Formula	Symmetry	Method	E_f [eV per atom]
CuGd3O6	P-1, No. 2	SevenNet-0+D3(BJ) (machine-learned potential)	-2.8